Relaxed structures from a DFT study of Cl substituting for Si at the coincidence interface of tetragonal MoSi2(110) with Ru(0001)

They can include metastable forms and reference structures, such as a clean host or a free molecule. Learned potentials proposed many of the starting structures, and made any amorphous part.

A periodic cell (ClMo42Ru76Si83), relaxed in r2SCAN with the first 40 atoms held:
202
Lattice="11.2827 3.9183 0 2.2264 11.755 0 -0.1415 0.4858 22.0889" pbc="T T T"
Ru 4.517 6.763 18.339
Ru 7.718 11.385 18.328
Ru 2.118 11.882 18.348
Ru 8.414 4.146 18.404
Ru 5.794 4.339 18.433
Ru 3.049 4.601 18.406
Ru 10.044 6.391 18.44
Ru 10.327 11.201 18.42
Ru 9.198 13.716 18.431
Ru 4.152 2.087 18.53
Ru 1.459 2.294 18.458
Ru 1.868 7.049 18.457
Ru 11.603 8.72 18.48
Ru 8.821 8.961 18.473
Ru 7.291 6.722 18.571
Ru 6.128 9.218 18.63
Ru 3.401 9.275 18.559
Ru 4.854 11.588 18.589
Ru 11.992 13.379 18.613
Si 0.218 2.161 20.59
Si 4.746 4.825 20.564
Si 9.343 4.796 20.554
Si 2.537 6.048 20.6
Si 4.74 10 20.601
Si 9.266 10.03 20.606
Si 9.257 12.56 20.561
Mo 2.497 3.477 20.746
Mo 4.809 7.426 20.72
Si 2.464 8.647 20.668
Si 7.117 8.63 20.689
Mo 2.495 11.251 20.725
Mo 6.958 11.342 20.727
Mo 11.532 11.267 20.733
Si 4.717 12.712 20.682
Si 4.84 2.19 20.785
Mo 7.038 3.479 20.784
Si 7.064 5.976 20.786
Mo 9.29 7.379 20.767
Si 11.446 14.008 20.783
Si 11.501 8.676 20.881
Si 3.794 6.258 0.833
Si 6.019 10.168 0.84
Si 3.75 11.46 0.847
Si 8.26 11.47 0.841
Si 1.523 2.328 0.868
Si 6.065 2.341 0.897
Si 3.78 3.634 0.86
Si 8.307 3.631 0.866
Mo 1.534 4.945 0.881
Mo 6.033 4.947 0.886
Mo 10.564 4.933 0.887
Si 8.308 6.247 0.882
Si 1.507 7.545 0.861
Si 10.522 7.538 0.916
Si 6.033 7.555 0.861
Mo 3.776 8.851 0.866
Mo 8.278 8.872 0.868
Si 10.545 10.169 0.855
Mo 6.004 12.782 0.873
Mo 10.532 12.758 0.877
Si 12.808 14.081 0.873
Si 0.388 1.663 3.129
Mo 2.654 2.98 3.136
Mo 7.175 2.979 3.137
Si 4.918 4.293 3.134
Si 9.442 4.291 3.131
Si 2.643 5.588 3.138
Si 7.151 5.585 3.127
Mo 4.901 6.897 3.131
Mo 9.417 6.901 3.14
Si 2.655 8.21 3.116
Si 7.166 8.215 3.116
Si 11.692 8.212 3.135
Si 4.885 9.504 3.119
Si 9.403 9.51 3.116
Mo 2.635 10.815 3.134
Mo 7.149 10.818 3.13
Mo 11.668 10.815 3.131
Si 4.896 12.128 3.13
Si 9.412 12.126 3.128
Si 7.127 13.422 3.132
Si 11.649 13.418 3.121
Si 1.536 2.332 5.404
Si 6.055 2.337 5.398
Si 3.764 3.627 5.4
Si 8.291 3.628 5.391
Mo 1.512 4.936 5.384
Mo 6.04 4.934 5.385
Mo 10.553 4.939 5.394
Si 3.779 6.249 5.408
Si 8.3 6.244 5.396
Si 1.502 7.543 5.379
Si 6.003 7.538 5.37
Si 10.535 7.539 5.399
Mo 3.764 8.862 5.381
Mo 8.286 8.855 5.373
Si 6.029 10.173 5.396
Si 10.552 10.169 5.391
Si 3.75 11.462 5.393
Si 8.261 11.463 5.39
Mo 6.013 12.774 5.393
Mo 10.527 12.775 5.384
Si 12.802 14.088 5.39
Si 7.189 8.217 7.534
Mo 7.169 2.997 7.647
Mo 4.863 6.878 7.602
Si 9.395 9.509 7.643
Mo 2.642 10.807 7.649
Mo 7.137 10.816 7.65
Mo 11.661 10.809 7.63
Si 7.123 13.435 7.645
Si 11.641 13.412 7.624
Si 0.406 1.667 7.683
Mo 2.643 2.984 7.655
Si 4.908 4.294 7.655
Si 9.444 4.282 7.681
Si 2.617 5.577 7.672
Si 7.151 5.59 7.661
Mo 9.42 6.88 7.666
Si 2.638 8.197 7.654
Si 11.667 8.197 7.651
Si 4.893 9.498 7.655
Si 4.897 12.132 7.678
Si 9.398 12.127 7.653
Mo 3.782 8.846 9.844
Mo 8.277 8.874 9.832
Si 10.493 10.263 9.826
Mo 10.522 12.765 9.832
Si 8.34 13.991 9.821
Si 12.735 14.038 9.828
Mo 1.449 4.896 9.888
Mo 10.627 4.876 9.881
Mo 6.035 4.988 9.859
Si 10.434 7.637 9.931
Si 3.786 11.36 9.944
Mo 6.019 12.857 9.884
Si 1.542 2.327 10.012
Si 3.824 3.691 9.957
Si 3.63 6.22 10.012
Cl 6.081 7.567 9.988
Si 8.299 3.65 10.054
Si 8.424 6.108 10.054
Si 1.522 7.52 10.054
Si 6.062 10.336 10.067
Si 8.256 11.443 10.069
Ru 5.574 2.882 11.983
Ru 11.438 7.032 11.972
Ru 10.258 9.527 12.046
Ru 3.638 12.497 12.033
Ru 2.878 3.054 12.06
Ru 2.13 10.243 12.093
Ru 7.213 5.06 12.208
Ru 4.436 5.303 12.163
Ru 8.714 7.302 12.156
Ru 3.258 7.73 12.213
Ru 7.513 9.829 12.198
Ru 4.82 10.003 12.167
Ru 11.767 11.905 12.186
Ru 9.149 12.111 12.217
Ru 10.593 14.285 12.192
Ru 9.842 4.869 12.284
Ru 1.774 5.568 12.271
Ru 5.992 7.545 12.304
Ru 6.384 12.189 12.262
Ru 4.207 2.102 14.231
Ru 1.484 2.319 14.248
Ru 11.577 8.699 14.226
Ru 10.388 11.126 14.235
Ru 2.185 11.804 14.235
Ru 9.145 13.709 14.248
Ru 8.457 4.149 14.339
Ru 5.778 4.369 14.279
Ru 3.012 4.554 14.261
Ru 10.054 6.476 14.253
Ru 7.313 6.658 14.285
Ru 4.553 6.845 14.288
Ru 1.83 7.093 14.341
Ru 8.841 8.91 14.279
Ru 6.091 9.138 14.29
Ru 3.378 9.333 14.277
Ru 7.662 11.375 14.328
Ru 4.897 11.599 14.267
Ru 11.961 13.458 14.252
Ru 2.9 2.991 16.343
Ru 9.905 4.873 16.288
Ru 4.451 5.228 16.285
Ru 11.781 11.876 16.345
Ru 9.104 12.103 16.278
Ru 3.604 12.485 16.347
Ru 5.601 2.783 16.368
Ru 7.173 5.117 16.392
Ru 1.711 5.481 16.372
Ru 11.47 7.129 16.372
Ru 8.735 7.338 16.36
Ru 5.985 7.554 16.399
Ru 3.263 7.778 16.364
Ru 10.264 9.583 16.379
Ru 7.514 9.78 16.368
Ru 4.786 10.023 16.378
Ru 2.072 10.229 16.378
Ru 6.319 12.282 16.376
Ru 10.644 14.301 16.371

A periodic cell (ClMo42Ru76Si83), relaxed in r2SCAN with the first 40 atoms held:
202
Lattice="11.2827 3.9183 0 2.2264 11.755 0 -0.1415 0.4858 22.0889" pbc="T T T"
Ru 4.517 6.763 18.339
Ru 7.718 11.385 18.328
Ru 2.118 11.882 18.348
Ru 8.414 4.146 18.404
Ru 5.794 4.339 18.433
Ru 3.049 4.601 18.406
Ru 10.044 6.391 18.44
Ru 10.327 11.201 18.42
Ru 9.198 13.716 18.431
Ru 4.152 2.087 18.53
Ru 1.459 2.294 18.458
Ru 1.868 7.049 18.457
Ru 11.603 8.72 18.48
Ru 8.821 8.961 18.473
Ru 7.291 6.722 18.571
Ru 6.128 9.218 18.63
Ru 3.401 9.275 18.559
Ru 4.854 11.588 18.589
Ru 11.992 13.379 18.613
Si 0.218 2.161 20.59
Si 4.746 4.825 20.564
Si 9.343 4.796 20.554
Si 2.537 6.048 20.6
Si 4.74 10 20.601
Si 9.266 10.03 20.606
Si 9.257 12.56 20.561
Mo 2.497 3.477 20.746
Mo 4.809 7.426 20.72
Si 2.464 8.647 20.668
Si 7.117 8.63 20.689
Mo 2.495 11.251 20.725
Mo 6.958 11.342 20.727
Mo 11.532 11.267 20.733
Si 4.717 12.712 20.682
Si 4.84 2.19 20.785
Mo 7.038 3.479 20.784
Si 7.064 5.976 20.786
Mo 9.29 7.379 20.767
Si 11.446 14.008 20.783
Si 11.501 8.676 20.881
Si 3.806 6.261 0.836
Si 6.03 10.171 0.841
Si 3.762 11.463 0.845
Si 8.271 11.472 0.837
Si 1.535 2.333 0.869
Si 6.076 2.345 0.897
Si 3.792 3.638 0.857
Si 8.319 3.634 0.863
Mo 1.546 4.949 0.882
Mo 10.577 4.936 0.89
Mo 6.046 4.951 0.889
Si 8.321 6.251 0.882
Si 1.519 7.548 0.86
Si 10.533 7.541 0.916
Si 6.045 7.559 0.861
Mo 3.787 8.855 0.868
Mo 8.29 8.875 0.872
Si 10.557 10.172 0.858
Mo 6.016 12.786 0.875
Mo 10.544 12.761 0.878
Si 12.82 14.084 0.871
Si 0.411 1.67 3.124
Mo 2.677 2.988 3.138
Mo 7.197 2.985 3.137
Si 4.941 4.3 3.137
Si 9.464 4.297 3.128
Si 2.664 5.595 3.136
Si 7.172 5.592 3.127
Mo 4.924 6.906 3.137
Mo 9.441 6.905 3.145
Si 2.678 8.216 3.118
Si 7.189 8.222 3.122
Si 11.715 8.22 3.137
Si 4.908 9.509 3.117
Si 9.423 9.514 3.125
Mo 2.659 10.82 3.137
Mo 7.169 10.825 3.131
Mo 11.691 10.821 3.135
Si 4.919 12.135 3.13
Si 9.431 12.13 3.118
Si 7.149 13.43 3.129
Si 11.67 13.423 3.117
Si 1.57 2.344 5.4
Si 6.087 2.347 5.399
Si 3.798 3.637 5.403
Si 8.321 3.64 5.386
Mo 1.55 4.95 5.394
Mo 6.07 4.948 5.391
Mo 10.592 4.94 5.397
Si 3.814 6.257 5.39
Si 8.333 6.259 5.395
Si 1.536 7.549 5.386
Si 10.568 7.549 5.4
Si 6.044 7.552 5.388
Mo 3.797 8.872 5.393
Mo 8.32 8.865 5.383
Si 6.068 10.182 5.391
Si 10.585 10.178 5.396
Si 3.787 11.474 5.392
Si 8.294 11.473 5.39
Mo 6.047 12.788 5.39
Mo 10.557 12.782 5.372
Si 12.843 14.1 5.378
Si 11.648 13.409 7.522
Mo 7.217 3.012 7.646
Mo 4.934 6.902 7.64
Si 7.226 8.231 7.612
Si 9.444 9.524 7.645
Mo 7.187 10.838 7.633
Mo 11.716 10.825 7.646
Si 7.176 13.45 7.646
Si 0.445 1.69 7.676
Mo 2.687 2.988 7.655
Si 4.953 4.302 7.668
Si 9.467 4.317 7.662
Si 2.672 5.584 7.691
Si 7.195 5.604 7.67
Mo 9.468 6.898 7.653
Si 2.695 8.196 7.665
Si 11.715 8.21 7.656
Si 4.948 9.517 7.655
Mo 2.68 10.814 7.681
Si 9.443 12.137 7.671
Si 4.955 12.151 7.659
Si 6.107 7.596 9.75
Mo 8.335 8.888 9.838
Mo 10.614 12.802 9.84
Si 8.431 13.989 9.842
Mo 1.525 4.881 9.889
Mo 10.634 4.903 9.852
Mo 6.056 5.007 9.877
Si 10.492 7.649 9.896
Mo 3.858 8.847 9.853
Si 10.552 10.299 9.869
Si 4.005 11.444 9.922
Mo 6.105 12.858 9.881
Cl 12.819 14.13 9.89
Si 1.58 2.312 10.027
Si 3.861 3.682 9.969
Si 8.341 6.246 10.019
Si 3.809 6.286 10.008
Si 8.289 11.452 10.029
Si 8.258 3.78 10.141
Si 1.598 7.386 10.121
Si 6.131 10.165 10.074
Ru 11.404 6.997 11.94
Ru 5.532 2.857 11.966
Ru 3.55 12.444 12.035
Ru 2.851 3.04 12.061
Ru 5.919 7.513 12.149
Ru 10.232 9.522 12.075
Ru 7.192 5.054 12.222
Ru 4.393 5.264 12.159
Ru 8.703 7.294 12.165
Ru 3.211 7.723 12.206
Ru 7.497 9.835 12.194
Ru 4.771 10.021 12.163
Ru 2.044 10.205 12.229
Ru 11.74 11.894 12.196
Ru 9.127 12.097 12.196
Ru 10.55 14.277 12.208
Ru 9.842 4.848 12.273
Ru 1.725 5.544 12.285
Ru 6.353 12.181 12.266
Ru 4.184 2.089 14.236
Ru 1.465 2.307 14.248
Ru 11.551 8.681 14.236
Ru 6.068 9.111 14.25
Ru 10.364 11.12 14.243
Ru 8.436 4.142 14.341
Ru 5.761 4.353 14.277
Ru 2.985 4.547 14.265
Ru 10.039 6.46 14.253
Ru 7.276 6.667 14.251
Ru 4.544 6.84 14.253
Ru 1.808 7.075 14.342
Ru 8.821 8.902 14.281
Ru 3.365 9.321 14.278
Ru 7.638 11.371 14.321
Ru 4.877 11.591 14.278
Ru 2.166 11.797 14.255
Ru 11.913 13.44 14.279
Ru 9.114 13.69 14.259
Ru 2.889 2.988 16.345
Ru 9.888 4.872 16.294
Ru 4.441 5.231 16.276
Ru 9.09 12.094 16.283
Ru 5.586 2.78 16.372
Ru 7.16 5.12 16.386
Ru 1.7 5.474 16.378
Ru 11.458 7.121 16.371
Ru 8.717 7.333 16.355
Ru 5.973 7.55 16.387
Ru 3.262 7.765 16.359
Ru 10.251 9.575 16.38
Ru 7.495 9.773 16.363
Ru 4.782 10.008 16.369
Ru 2.059 10.219 16.388
Ru 11.769 11.866 16.351
Ru 6.309 12.276 16.385
Ru 3.594 12.48 16.351
Ru 10.626 14.298 16.38

A periodic cell (ClMo42Ru76Si83), relaxed in r2SCAN with the first 40 atoms held:
202
Lattice="11.2827 3.9183 0 2.2264 11.755 0 -0.1415 0.4858 22.0889" pbc="T T T"
Ru 4.517 6.763 18.339
Ru 7.718 11.385 18.328
Ru 2.118 11.882 18.348
Ru 8.414 4.146 18.404
Ru 5.794 4.339 18.433
Ru 3.049 4.601 18.406
Ru 10.044 6.391 18.44
Ru 10.327 11.201 18.42
Ru 9.198 13.716 18.431
Ru 4.152 2.087 18.53
Ru 1.459 2.294 18.458
Ru 1.868 7.049 18.457
Ru 11.603 8.72 18.48
Ru 8.821 8.961 18.473
Ru 7.291 6.722 18.571
Ru 6.128 9.218 18.63
Ru 3.401 9.275 18.559
Ru 4.854 11.588 18.589
Ru 11.992 13.379 18.613
Si 0.218 2.161 20.59
Si 4.746 4.825 20.564
Si 9.343 4.796 20.554
Si 2.537 6.048 20.6
Si 4.74 10 20.601
Si 9.266 10.03 20.606
Si 9.257 12.56 20.561
Mo 2.497 3.477 20.746
Mo 4.809 7.426 20.72
Si 2.464 8.647 20.668
Si 7.117 8.63 20.689
Mo 2.495 11.251 20.725
Mo 6.958 11.342 20.727
Mo 11.532 11.267 20.733
Si 4.717 12.712 20.682
Si 4.84 2.19 20.785
Mo 7.038 3.479 20.784
Si 7.064 5.976 20.786
Mo 9.29 7.379 20.767
Si 11.446 14.008 20.783
Si 11.501 8.676 20.881
Si 3.798 6.246 0.833
Si 6.022 10.156 0.84
Si 3.755 11.447 0.847
Si 8.264 11.458 0.84
Si 1.526 2.316 0.867
Si 6.068 2.328 0.897
Si 3.784 3.621 0.858
Si 8.31 3.618 0.866
Mo 1.538 4.934 0.88
Mo 6.037 4.934 0.884
Mo 10.567 4.92 0.887
Si 8.312 6.234 0.88
Si 1.512 7.535 0.858
Si 6.036 7.543 0.859
Si 10.526 7.525 0.914
Mo 3.78 8.84 0.864
Mo 8.281 8.86 0.866
Si 10.549 10.157 0.854
Mo 10.536 12.746 0.876
Mo 6.007 12.77 0.873
Si 12.812 14.068 0.874
Si 0.396 1.638 3.127
Mo 2.663 2.955 3.134
Mo 7.181 2.956 3.137
Si 4.926 4.268 3.134
Si 9.449 4.266 3.13
Si 2.651 5.565 3.132
Si 7.157 5.56 3.124
Mo 4.91 6.873 3.129
Mo 9.423 6.876 3.136
Si 2.663 8.187 3.116
Si 7.17 8.19 3.105
Si 11.7 8.188 3.13
Si 4.892 9.481 3.119
Si 9.408 9.486 3.116
Mo 2.643 10.791 3.134
Mo 7.154 10.795 3.128
Mo 11.678 10.793 3.127
Si 4.904 12.104 3.131
Si 9.419 12.103 3.126
Si 7.134 13.398 3.134
Si 11.656 13.394 3.121
Si 1.548 2.298 5.399
Si 6.066 2.3 5.402
Si 3.777 3.591 5.405
Si 8.302 3.589 5.396
Mo 1.535 4.895 5.374
Mo 6.049 4.901 5.389
Mo 10.565 4.901 5.392
Si 3.793 6.216 5.38
Si 8.309 6.208 5.382
Si 1.519 7.511 5.395
Si 6.02 7.507 5.379
Si 10.549 7.503 5.391
Mo 3.783 8.825 5.381
Mo 8.291 8.821 5.363
Si 6.043 10.139 5.393
Si 10.574 10.14 5.362
Si 3.761 11.429 5.398
Si 8.272 11.432 5.39
Mo 6.026 12.74 5.397
Mo 10.533 12.75 5.38
Si 12.815 14.051 5.391
Si 9.4 9.458 7.526
Mo 9.433 6.835 7.629
Mo 4.913 6.851 7.638
Si 7.189 8.165 7.599
Si 11.682 8.166 7.638
Si 4.909 9.467 7.648
Mo 11.71 10.782 7.555
Si 11.657 13.355 7.63
Si 0.414 1.623 7.677
Mo 2.659 2.944 7.654
Mo 7.192 2.933 7.668
Si 4.928 4.249 7.657
Si 9.456 4.231 7.675
Si 2.645 5.547 7.666
Si 7.174 5.536 7.66
Si 2.661 8.158 7.667
Mo 2.655 10.767 7.66
Mo 7.156 10.78 7.659
Si 4.904 12.092 7.686
Si 9.422 12.062 7.652
Si 7.139 13.387 7.666
Si 6.102 7.498 9.748
Mo 1.488 4.858 9.84
Mo 8.308 8.806 9.798
Mo 10.54 12.602 9.847
Si 12.716 13.97 9.843
Si 3.834 3.644 9.934
Mo 10.609 4.828 9.888
Mo 6.053 4.919 9.869
Si 10.459 7.389 9.871
Mo 3.816 8.803 9.874
Mo 5.997 12.812 9.893
Si 8.384 13.934 9.875
Si 1.54 2.309 10.019
Si 8.311 3.65 10.022
Si 3.771 6.223 10.003
Si 6.069 10.077 10.032
Cl 10.477 10.084 9.997
Si 3.796 11.332 9.954
Si 8.283 6.175 10.055
Si 1.634 7.477 10.118
Si 8.098 11.448 10.127
Ru 5.576 2.885 12.014
Ru 2.865 3.089 12.046
Ru 11.444 7.139 11.976
Ru 3.645 12.523 12.024
Ru 2.121 10.271 12.081
Ru 10.593 14.299 12.146
Ru 7.221 5.076 12.21
Ru 4.421 5.3 12.166
Ru 8.736 7.33 12.158
Ru 5.946 7.565 12.153
Ru 3.239 7.743 12.224
Ru 7.511 9.866 12.171
Ru 4.807 10.06 12.154
Ru 11.779 11.942 12.232
Ru 9.147 12.119 12.228
Ru 9.835 4.891 12.279
Ru 1.726 5.567 12.262
Ru 10.246 9.63 12.266
Ru 6.38 12.23 12.28
Ru 4.202 2.126 14.24
Ru 1.485 2.334 14.248
Ru 4.57 6.862 14.248
Ru 2.179 11.828 14.235
Ru 9.15 13.728 14.249
Ru 8.456 4.164 14.333
Ru 5.78 4.38 14.279
Ru 2.994 4.573 14.262
Ru 10.05 6.482 14.257
Ru 7.295 6.688 14.252
Ru 1.824 7.097 14.344
Ru 11.577 8.702 14.259
Ru 8.818 8.915 14.285
Ru 6.087 9.142 14.25
Ru 3.372 9.353 14.269
Ru 10.391 11.19 14.287
Ru 7.649 11.392 14.328
Ru 4.893 11.617 14.274
Ru 11.956 13.496 14.262
Ru 2.896 3.006 16.343
Ru 9.898 4.88 16.295
Ru 4.449 5.245 16.277
Ru 9.09 12.122 16.289
Ru 3.6 12.494 16.349
Ru 5.6 2.793 16.37
Ru 7.17 5.132 16.386
Ru 1.712 5.489 16.379
Ru 11.467 7.131 16.375
Ru 8.724 7.345 16.356
Ru 5.985 7.565 16.389
Ru 3.271 7.782 16.355
Ru 10.258 9.591 16.389
Ru 7.499 9.784 16.366
Ru 4.788 10.022 16.369
Ru 2.074 10.238 16.379
Ru 11.791 11.897 16.36
Ru 6.315 12.29 16.382
Ru 10.641 14.312 16.375

A periodic cell (ClMo42Ru76Si83), relaxed in r2SCAN with the first 40 atoms held:
202
Lattice="11.2827 3.9183 0 2.2264 11.755 0 -0.1415 0.4858 22.0889" pbc="T T T"
Ru 4.517 6.763 18.339
Ru 7.718 11.385 18.328
Ru 2.118 11.882 18.348
Ru 8.414 4.146 18.404
Ru 5.794 4.339 18.433
Ru 3.049 4.601 18.406
Ru 10.044 6.391 18.44
Ru 10.327 11.201 18.42
Ru 9.198 13.716 18.431
Ru 4.152 2.087 18.53
Ru 1.459 2.294 18.458
Ru 1.868 7.049 18.457
Ru 11.603 8.72 18.48
Ru 8.821 8.961 18.473
Ru 7.291 6.722 18.571
Ru 6.128 9.218 18.63
Ru 3.401 9.275 18.559
Ru 4.854 11.588 18.589
Ru 11.992 13.379 18.613
Si 0.218 2.161 20.59
Si 4.746 4.825 20.564
Si 9.343 4.796 20.554
Si 2.537 6.048 20.6
Si 4.74 10 20.601
Si 9.266 10.03 20.606
Si 9.257 12.56 20.561
Mo 2.497 3.477 20.746
Mo 4.809 7.426 20.72
Si 2.464 8.647 20.668
Si 7.117 8.63 20.689
Mo 2.495 11.251 20.725
Mo 6.958 11.342 20.727
Mo 11.532 11.267 20.733
Si 4.717 12.712 20.682
Si 4.84 2.19 20.785
Mo 7.038 3.479 20.784
Si 7.064 5.976 20.786
Mo 9.29 7.379 20.767
Si 11.446 14.008 20.783
Si 11.501 8.676 20.881
Si 3.78 6.272 0.834
Si 6.004 10.181 0.839
Si 3.734 11.473 0.843
Si 8.246 11.483 0.84
Si 1.508 2.343 0.867
Si 6.051 2.355 0.894
Si 3.766 3.649 0.857
Si 8.294 3.646 0.864
Mo 10.55 4.947 0.886
Mo 1.52 4.959 0.882
Mo 6.02 4.96 0.885
Si 8.295 6.263 0.881
Si 1.491 7.558 0.861
Si 6.02 7.57 0.862
Si 10.507 7.554 0.916
Mo 3.76 8.864 0.865
Mo 8.264 8.886 0.871
Si 10.531 10.182 0.857
Mo 5.989 12.796 0.87
Mo 10.518 12.772 0.878
Si 12.793 14.095 0.873
Si 0.359 1.69 3.125
Mo 2.626 3.008 3.131
Mo 7.149 3.008 3.135
Si 4.891 4.322 3.131
Si 9.414 4.318 3.129
Si 2.613 5.616 3.136
Si 7.125 5.615 3.124
Mo 4.875 6.926 3.132
Mo 9.39 6.929 3.142
Si 2.627 8.236 3.117
Si 7.139 8.244 3.121
Si 11.664 8.241 3.135
Si 4.857 9.53 3.118
Si 9.372 9.536 3.127
Mo 2.606 10.838 3.131
Mo 7.119 10.846 3.129
Mo 11.64 10.841 3.136
Si 4.864 12.152 3.113
Si 9.385 12.153 3.127
Si 11.62 13.444 3.121
Si 7.1 13.451 3.123
Si 1.493 2.373 5.39
Si 6.026 2.382 5.375
Si 3.724 3.671 5.392
Si 8.254 3.672 5.404
Mo 1.477 4.98 5.394
Mo 5.994 4.985 5.38
Mo 10.518 4.977 5.387
Si 3.74 6.291 5.382
Si 8.264 6.287 5.395
Si 1.459 7.584 5.389
Si 5.973 7.58 5.388
Si 10.495 7.582 5.402
Mo 3.727 8.895 5.387
Mo 8.244 8.899 5.387
Si 5.991 10.213 5.393
Si 10.51 10.21 5.396
Si 3.706 11.5 5.385
Si 8.221 11.502 5.389
Mo 5.966 12.814 5.367
Mo 10.491 12.812 5.386
Si 12.76 14.126 5.386
Si 7.048 13.466 7.523
Mo 2.596 3.036 7.648
Mo 7.126 3.049 7.602
Si 4.863 4.353 7.64
Mo 4.838 6.942 7.639
Si 7.13 8.261 7.616
Mo 2.59 10.857 7.646
Mo 7.09 10.88 7.646
Si 9.34 12.183 7.65
Si 11.587 13.474 7.638
Si 0.355 1.724 7.666
Si 9.395 4.339 7.686
Si 2.57 5.64 7.685
Si 7.114 5.631 7.663
Mo 9.377 6.936 7.651
Si 2.588 8.258 7.657
Si 11.61 8.255 7.661
Si 4.847 9.553 7.652
Si 9.341 9.56 7.657
Mo 11.606 10.878 7.656
Si 4.836 12.179 7.656
Si 5.99 7.621 9.746
Mo 5.939 12.868 9.848
Mo 10.384 12.88 9.847
Cl 5.97 2.376 9.938
Si 3.619 3.844 9.922
Mo 1.381 4.988 9.877
Mo 5.974 5.014 9.863
Mo 10.581 4.979 9.876
Si 10.403 7.657 9.949
Mo 3.725 8.903 9.857
Mo 8.218 8.89 9.851
Si 10.424 10.38 9.855
Si 3.75 11.406 9.896
Si 12.662 14.111 9.87
Si 1.515 2.371 10.014
Si 8.24 6.275 10.002
Si 1.498 7.564 10.003
Si 5.99 10.202 10.038
Si 8.37 3.803 10.143
Si 3.7 6.34 10.07
Si 8.129 11.404 10.156
Ru 2.975 2.984 12.045
Ru 11.464 7.032 11.99
Ru 10.306 9.495 12.005
Ru 3.695 12.487 11.981
Ru 8.767 7.272 12.141
Ru 5.999 7.472 12.148
Ru 2.148 10.207 12.109
Ru 11.784 11.893 12.141
Ru 5.688 2.769 12.241
Ru 7.257 5.033 12.203
Ru 4.46 5.238 12.18
Ru 3.267 7.713 12.221
Ru 7.528 9.817 12.198
Ru 4.83 9.993 12.182
Ru 9.173 12.076 12.248
Ru 6.403 12.206 12.247
Ru 10.628 14.271 12.226
Ru 9.886 4.833 12.292
Ru 1.809 5.533 12.273
Ru 1.504 2.303 14.245
Ru 11.602 8.683 14.229
Ru 10.427 11.097 14.243
Ru 2.215 11.785 14.239
Ru 4.221 2.085 14.256
Ru 8.484 4.14 14.347
Ru 5.799 4.371 14.291
Ru 3.026 4.534 14.267
Ru 10.075 6.458 14.258
Ru 7.328 6.65 14.253
Ru 4.59 6.83 14.256
Ru 1.842 7.07 14.33
Ru 8.861 8.9 14.262
Ru 6.109 9.094 14.252
Ru 3.395 9.319 14.291
Ru 7.673 11.353 14.329
Ru 4.918 11.591 14.261
Ru 11.982 13.431 14.262
Ru 9.204 13.665 14.297
Ru 2.909 2.983 16.348
Ru 9.918 4.865 16.293
Ru 4.458 5.227 16.284
Ru 9.118 12.076 16.29
Ru 3.618 12.474 16.345
Ru 5.615 2.774 16.379
Ru 7.184 5.121 16.389
Ru 1.719 5.474 16.379
Ru 11.482 7.12 16.374
Ru 8.738 7.333 16.352
Ru 5.997 7.541 16.387
Ru 3.28 7.762 16.357
Ru 10.271 9.568 16.381
Ru 7.517 9.764 16.365
Ru 4.804 10.007 16.37
Ru 2.086 10.218 16.382
Ru 11.798 11.861 16.352
Ru 6.323 12.27 16.377
Ru 10.671 14.291 16.383
